Simulation summary

KCd4As3 (space group R-3m), neutral As-on-Cd antisite (4-fold site), 32-atom cell, from the pure elements by PBEsol => ΔEf 1.20 eV
Y3Sb2Te (space group P-3m1) by r²SCAN+D3(BJ)-ATM => mean density of states in a window of roughly ±0.2 eV centred on EF 0.297 states/eV per atom
Cd2SiGeP4 (space group I-4) by PBEsol => me* 0.23 m_e
Sr6ZnBi2 (space group #157), neutral vacancy on the strontium sublattice (4-fold site), supercell of 27 atoms by optB88-vdW (remark: doubtful: the average over energy may be far from the value at the Fermi level itself, and can even change the other way) => mean density of states in a window of roughly ±0.4 eV centred on EF 0.501 states/eV per atom
Ru3CuAl6 (space group #38) by r²SCAN+rVV10 => mean density of states in a window of roughly ±0.4 eV centred on EF 0.322 states/eV per atom
TiMoVO6 (space group #102) by MACE-MPA-0 (machine-learned potential) (remark: doubtful: it relaxed to a cell whose proportions differ from the given one's by over 8%) => elastic stiffness constant C44 78.41 GPa, polycrystalline Poisson's ratio ν (Hill average) 0.332, polycrystalline P-wave velocity 8.197 km/s, S-wave velocity of the polycrystalline material 4.109 km/s, θD from the mean sound velocity 615.2 K
ZrTiFe2 (space group #123), vanadium incorporated on the titanium sublattice, 1 out of 8 by r²SCAN+SOC => mean density of states in a window of roughly ±0.4 eV centred on EF 0.669 states/eV per atom
La4Sn2O (space group P21/m) by r²SCAN => length of lattice vector a 6.755 Å, lattice parameter b 6.959 Å, c lattice constant 9.707 Å
CoPtNi3Al5 (space group #99), neutral cobalt antisite on the aluminum site (site 5 of 5), supercell of 40 atoms by MVS (remark: doubtful) => mean density of states in a window of roughly ±0.4 eV centred on EF 0.523 states/eV per atom, DOS spin polarization near EF -16.25 %, total magnetization of the cell 0.199 Bohr magnetons, largest on-site spin moment 1.976 Bohr magnetons
Zr2W2C3 (space group #166), (11-20) slab, 6.3 Å thick layer by PBEsol => surface energy 3.35 J/m²
ZnTe (space group #181), iron incorporated on the zinc sublattice, 1 out of 12 by PBEsol => energy of substitution 1.62 eV
Zr3Zn4In2 (space group #12), (010) slab, 6.6 Å thick layer by r²SCAN => average distance from each atom to its closest neighbor 2.721 Å, film thickness t from the outermost nuclear positions 4.971 Å, shortest nearest-neighbor distance 2.496 Å